Computed values

Compound  Space group  System  Method  Result
Ba2BiTaO6  Pmm2  -  DFT (PBE)  maximum first-shell Bi–neighbour separation r_max 2.455 angstrom
Ta2Nb2AsBi3  C2  (001)-plane biaxial strain: +1%  DFT-LDA  maximum first-shell Bi–neighbour separation r_max 2.920 angstrom; ε⊥ (normal to the (001) plane) -0.432 %
BiPO4  Cmcm  (010)-plane biaxial strain: +0.75%  DFT (PBEsol)  maximum first-shell Bi–neighbour separation r_max 2.669 angstrom; ε⊥ (normal to the (010) plane) -0.349 %
BiSbTe3  Cc  at 1 GPa  DFT (PBE)  maximum first-shell Bi–neighbour separation r_max 3.615 angstrom; relative change in volume ΔV/V0 -5.188 %
CoBiTe  P2/m  +2.4% uniaxial strain along [100]  DFT (PBE)  maximum first-shell Bi–neighbour separation r_max 2.674 angstrom; mean transverse strain ε_trans -0.740 %
TiBi2S6  Fdd2  (001)-plane biaxial strain: +0.75%  DFT (PBE)  maximum first-shell Bi–neighbour separation r_max 2.716 angstrom; ε⊥ (normal to the (001) plane) -0.216 %
β-BiI  -  [100] axis strained uniaxially by +2%  PBE+D3(BJ)  maximum first-shell Bi–neighbour separation r_max 3.128 angstrom; mean transverse strain ε_trans -0.627 %
Bi2Se3  Pnma  (010)-plane biaxial strain: -1.5%  PBE+D3(BJ)  maximum first-shell Bi–neighbour separation r_max 3.361 angstrom; ε⊥ (normal to the (010) plane) 1.138 %
Bi2SbGaTe6  Cm  (100)-plane biaxial strain: +1%  rev-vdW-DF2  maximum first-shell Bi–neighbour separation r_max 3.302 angstrom; ε⊥ (normal to the (100) plane) -1.229 %
demicheleite-(Br) (BiSBr)  Pnma  +1% biaxial strain in the (010) plane  PBE+D3(BJ)  maximum first-shell Bi–neighbour separation r_max 3.042 angstrom
Ca2BiTaO6  P21/c  at 4 GPa  DFT (PBEsol)  maximum first-shell Bi–neighbour separation r_max 2.230 angstrom; relative change in volume ΔV/V0 -3.398 %